{"formula": "orthorhombic AlGaAu₂O₄", "sg": "#58", "xc": "r²SCAN", "conduction-band effective mass [m_0]": 0.47}
{"formula": "Na2HgBr3Cl", "sg": "Amm2", "xc": "BEEF-vdW", "conduction-band effective mass [m_0]": 0.47}
{"formula": "trigonal CdCa₂Te₃", "sg": "#164", "xc": "r²SCAN", "conduction-band effective mass [m_0]": 0.38}
{"formula": "LiCd2AlS4", "sg": "I-42m", "xc": "HSE06", "conduction-band effective mass [m_0]": 0.25}
{"formula": "MgThI4Br2", "sg": "C2/m", "xc": "r2SCAN+rVV10", "remark": "doubtful", "conduction-band effective mass [m_0]": 1.31}
{"formula": "tetragonal ZnCd₂MgS₄", "sg": "#111", "xc": "TASK", "conduction-band effective mass [m_0]": 0.26}
{"formula": "monoclinic MgSr₅S₆", "sg": "#12", "xc": "PBEsol", "remark": "doubtful", "conduction-band effective mass [m_0]": 0.42}
{"formula": "tetragonal AgScCa₂O₄", "sg": "#123", "xc": "TASK", "conduction-band effective mass [m_0]": 1.23}
{"formula": "tetragonal TlNa₂PS₄", "sg": "#121", "xc": "SG4", "remark": "doubtful", "conduction-band effective mass [m_0]": 1.13}
{"formula": "rhombohedral Sn₃TiC₄", "sg": "#160", "xc": "SCAN+rVV10", "remark": "doubtful", "conduction-band effective mass [m_0]": 0.76}
{"formula": "Zn2SnS4", "sg": "I-42m", "xc": "PBEsol", "conduction-band effective mass [m_0]": 0.22}
{"formula": "AcScWO6", "sg": "P312", "xc": "r²SCAN", "conduction-band effective mass [m_0]": 2.23}
{"formula": "monoclinic TaMg₂N₃", "sg": "#15", "xc": "optB88-vdW", "conduction-band effective mass [m_0]": 0.63}
{"formula": "monoclinic Pb₆S₃Se₂Te", "sg": "#12", "xc": "PBEsol", "remark": "doubtful: the gap is so narrow that the bands may be inverted", "conduction-band effective mass [m_0]": 0.11}
{"formula": "rhombohedral Zn₄MgSe₃Te₂", "sg": "#160", "xc": "r²SCAN", "conduction-band effective mass [m_0]": 0.14}
{"formula": "Mg2HgCd3S3Te3", "sg": "P31m", "xc": "HSE06", "conduction-band effective mass [m_0]": 0.17}